Simulation summary

Te$_2$As$_2$S, free-standing 2D crystal by HSE06+D3 -> ionisation energy 5.15 eV
VPdIr$_2$Pt$_2$ (space group #8), 2 + 2 superlattice by GGA-PBEsol -> density of states N(E) averaged over approximately E$_F$ ± 0.4 eV 1.079 states/eV per atom
Pb2Si5Ge5 (space group P-1), 2 + 2 superlattice by PET-OMat-S (machine-learned potential) -> polycrystalline shear modulus in the Voigt-Reuss-Hill approximation 34.61 GPa, Young's modulus (Voigt–Reuss–Hill average) 86.00 GPa, Poisson's ratio (Voigt–Reuss–Hill average) 0.242, speed of sound (longitudinal, polycrystalline) 4.471 km/s, transverse acoustic velocity v$_T$ in polycrystalline form 2.607 km/s, θ$_D$ from elastic constants 294.6 K
ZrMnGeC (space group P-6m2) by GGA-PBEsol -> D$_{calc}$ 7.250 g/cc, ⟨d$_{NN}$⟩ 2.237 Å, a-axis lattice constant 3.148 Å, cell parameter along the c axis 12.32 Å, average distance between Ge and its 6 nearest neighbours 2.705 Å